DFT results

According to DFT-PBEsol, In₄Al₃Sb₇ (Cm, monoclinic) has a computed E_LUMO − E_HOMO of 0.200 eV.
At the r2SCAN+D4 level, K₄InBr₅ (I4/m, tetragonal) shows a conduction-band effective mass of 0.52 m₀.
According to MACE-MPA-0 (machine-learned potential), WPd₃Cu₂ (P4/mmm, tetragonal) has a Hill-averaged shear modulus G_H of 70.61 GPa, an isotropic Young's modulus in the Voigt–Reuss–Hill (VRH) scheme of 185.6 GPa, a single-crystal elastic constant C11 of 284.2 GPa, a single-crystal elastic constant C12 of 109.8 GPa, a single-crystal elastic constant C13 of 141.1 GPa and a single-crystal elastic constant C33 of 176.7 GPa.
At the DFT-HSE06 level, Rh₃NiAl₆ (P3m1, trigonal) shows a computed bandgap of 0.0 eV.
At the DFT-r2SCAN level, neutral Cu in an interstitial position in Mg₂ZnN₂ (C2/m, monoclinic) (pure-element reservoirs, 40-atom supercell) shows an energy of formation of 2.1 eV.
At the r2SCAN+D3(BJ) level, a neutral Pt-on-Nb antisite in HfNbPtS₆ (P3m1, trigonal) (pure-element reservoirs, 36-atom supercell) shows an energy of formation of 3.0 eV.
According to DFT-HSE06, the (100) face of Ba₄SbBiO (I4mm, tetragonal) (5.2 Å thick film) has a computed lowest direct band-gap energy E_dir of 1.060 eV.
According to optB88-vdW, a slab model of the (010) surface of Co₅Pt₆Cu (approximately 11 Å in thickness, {110}-oriented in the parent tetragonal frame, iridium in place of the outermost cobalt) has a magnetic moment per atom of 0.6 μB/atom.
At the r2SCAN+D3(BJ) level, ordered CuBr₀.₅Cl₁.₅ (Pm, monoclinic) (remark: doubtful: the run may have ended in a false, metastable or unconverged electronic or spin state) shows a DOS near E_F (about ±0.4 eV) of 0.430 states/eV per atom and a spin polarisation in the vicinity of the Fermi level of -17.36 %.
At the DFT-HSE06 level, Cl substituting for S (site 5 of 7) in Mg4Zn4S7Se (Pm) (1 in 14) (remark: doubtful) shows a computed largest spacing between adjacent energy levels near the Fermi level of 1.576 eV, a computed E_LUMO − E_HOMO of 0.399 eV, a total spin moment per cell of 1 μ_B and a largest single-site spin moment (m_max) of 0.166 μ_B.
At the HSEsol level, the (100) surface of CaPt2Ga2 (I4/mmm) (4.1 Å film) (remark: doubtful) shows a DOS near E_F (about ±0.2 eV) of 0.468 states/eV per atom.
At the DFT-r2SCAN level, Yb₈AlPt₇Bi₈ (P4̄m2, tetragonal) (far configuration) (remark: doubtful) shows an energy change ΔE on forming the pair from isolated defects of 0.082 eV.
At the mBEEF level, RhSb₃S₈ (R3̄m, rhombohedral) shows a DOS near E_F (about ±0.4 eV) of 0.407 states/eV per atom.
At the DFT-PBEsol level, the (100) face of Sc₅Co (C2/m, monoclinic) (10.1 Å thick film) shows a DOS near E_F (about ±0.2 eV) of 1.480 states/eV per atom.
At the EAM (force field) level, the (101̄0) face of Pd₇Ag₂ (P3̄1m, trigonal) (8.3 Å thick film) shows a surface energy per unit area of 1.5 J m⁻².
According to DFT-HSE06, Al₆B₂N₂As₅P (P1, triclinic) (remark: doubtful: it includes the strain energy of another functional's geometry) has an E_mix (ref. Al₃BNP₃ and Al₃BNAs₃, both Cm) of -8.276 meV per atom.